Computed values

compound; case; functional; remark; result
a-InGaZnO4; "Ga atom (neighbours O at 1.79, 1.82, 1.94 and 2.06 Å; nearest metal Ga at 2.90 Å; 2.28 Å from the defect) at an O vacancy (charge +2; the missing O was bonded to 2 Ga and 1 Zn; nearest metals Zn at 1.6 Å, Ga at 2.3 Å, Ga at 2.3 Å, Ga at 2.6 Å and Ga at 3.2 Å)"; HSE06 on r2SCAN geometries; "such values missed their lab check; a learned potential made the glass"; "⁷¹Ga QCC (C_Q) 58.4 MHz; asymmetry parameter η of the electric field gradient tensor 0.75"
amorphous indium gallium zinc oxide with an atomic ratio of In:Ga:Zn = 1:3:2; "Ga atom (bonded to 4 O; 2.67 Å from the defect) at an O vacancy holding two H (charge 0; as two H on metals; the missing O was bonded to 2 Ga and 1 Zn; nearest metals Ga at 1.9 Å, Ga at 2.0 Å, Zn at 2.2 Å, Ga at 3.1 Å and Ga at 3.2 Å)"; r2SCAN meta-GGA; "such values missed their lab check; a learned potential made the glass"; "⁷¹Ga QCC (C_Q) 17.5 MHz; asymmetry parameter η of the electric field gradient tensor 0.67"
a-In-Ga-O (cation ratio In:Ga = 2:1); Ga atom (bonded to 4 O at 1.84 to 1.91 Å), no defects, quench #1; r2SCAN with semicore states; "such values missed their lab check; a learned potential made the glass"; ⁷¹Ga QCC (C_Q) 20.2 MHz
a-Ga2O3; "Ga atom (bonded to 4 O; 3.26 Å from the defect) at interstitial H (charge +1; as a hydroxyl; nearest metals Ga at 2.4 Å, Ga at 2.5 Å, Ga at 2.8 Å, Ga at 3.3 Å and Ga at 3.3 Å)"; LAK on r2SCAN geometries; "such values missed their lab check; a learned potential made the glass; includes a lasting rearrangement of the glass"; ⁷¹Ga QCC (C_Q) -19.6 MHz
a-Ga-Zn-O (cation ratio Ga:Zn = 5:1); "Ga atom (bonded to 5 O; 3.27 Å from the defect) at an O vacancy holding one H (charge -1; as H on metal; the missing O was bonded to 3 Ga; nearest metals Ga at 1.6 Å, Ga at 1.8 Å, Ga at 2.1 Å, Ga at 3.4 Å and Ga at 3.4 Å)"; HSE06 on r2SCAN geometries; "such values missed their lab check; a learned potential made the glass; metals trap two of the electrons, and in HSE06 such forms are almost never as stable as charge +1; the sign means little, as η is near 1"; ⁷¹Ga QCC (C_Q) 12.5 MHz
a-In-Ga-O (cation ratio In:Ga = 1:1); Ga atom (bonded to 5 O at 1.80 to 2.21 Å), no defects, quench #4; LAK on r2SCAN geometries; "such values missed their lab check; a learned potential made the glass"; ⁷¹Ga QCC (C_Q) 27.2 MHz
amorphous indium gallium zinc oxide with an atomic ratio of In:Ga:Zn = 1:2:1; "Ga atom (bonded to 4 O; 2.53 Å from the defect) at interstitial H (charge -1; as a hydroxyl; nearest metals Ga at 2.5 Å, Ga at 2.6 Å, Ga at 2.6 Å, In at 2.7 Å and Ga at 3.4 Å)"; HSE06 on r2SCAN geometries; "such values missed their lab check; a learned potential made the glass; metals trap two of the electrons, and in HSE06 such forms are almost never as stable as charge +1; includes a lasting rearrangement of the glass"; ⁷¹Ga QCC (C_Q) -16.8 MHz